formula & case & theory & remark & result \\
\hline
In-vacancy defect near the interface between Al$_2$O$_3$ and In$_{0.5}$Ga$_{0.5}$As(110) & 2.6 Å deep in In$_{0.5}$Ga$_{0.5}$As at the lower interface 2, In$_{0.5}$Ga$_{0.5}$As(110)/Al$_2$O$_3$, 4 As neighbours & HSE06 hybrid DFT & one site in one model; one charge is only metastable; includes a wider rearrangement of the stack; the carrier is trapped on other atoms nearby; the defect moves or rebonds away from this site; not converged with the cell's size; an unsure charge correction; this method missed its lab check & -1/-2 trap level above the In$_{0.5}$Ga$_{0.5}$As valence band edge 1.07 eV; E$_c$ − E(-1/-2), In$_{0.5}$Ga$_{0.5}$As -0.55 eV; trap energy E$_T$ − E$_V$ for the -1/-2 transition, with respect to the a-Al$_2$O$_3$ valence band 4.37 eV; E$_{CBM}$(a-Al$_2$O$_3$) − ε(-1/-2) 1.06 eV \\
V_Ga close to the coherent In$_{0.5}$Ga$_{0.5}$As/InP(001) heterointerface, In$_{0.5}$Ga$_{0.5}$As strained to InP & 5.2 Å into the In$_{0.5}$Ga$_{0.5}$As from interface 1, site bonded to 4 As & HISS & one site in one model; a metastable level in HSE06; the same calculation in HSE06 missed its lab check & -2/-3 trap level above the In$_{0.5}$Ga$_{0.5}$As valence band edge 0.70 eV \\